| Compound | Space group | Functional | Remark | Magnetization M [Bohr magnetons per atom] |
|---|---|---|---|---|
| CaFeScO4 | P4122 | r2SCAN+U | - | 0.00 |
| Cu2NiF8 | P2/c | r2SCAN+U | - | 0.00 |
| CaSc5Mn3 | P-1 | DFT-r2SCAN | - | 0.00 |
| Li22PdTe12 | P-4m2 | DFT-r2SCAN | - | 0.00 |
| Rb2CrSe2 | Immm | DFT-HSE06 | - | 0.00 |
| MgCdSe2 | I-42d | r2SCAN+rVV10 | - | 0.00 |
| Y2MoN3 | C2/c | DFT-r2SCAN | - | 0.00 |
| GaTiAsO6 | Pc | r2SCAN+rVV10 | - | 0.00 |
| Sr5GeAs2 | P-1 | DFT-HSE06 | - | 0.00 |
| Ag2IrWO6 | C2 | DFT-r2SCAN | the magnetic order is undecided | 0.10 |
| FeRhO3 | P63/mmc | r2SCAN+U | - | 0.00 |
| Mg2Sc2Te5 | R3m | r2SCAN+rVV10 | - | 0.00 |
| RbCdAs | Pnma | r2SCAN+rVV10 | - | 0.00 |
| NiInGe | P4/mbm | DFT-r2SCAN | - | 0.00 |
| InAlSnO5 | P2/m | r2SCAN+rVV10 | - | 0.00 |
| W3Pb | Pmmn | DFT-r2SCAN | - | 0.00 |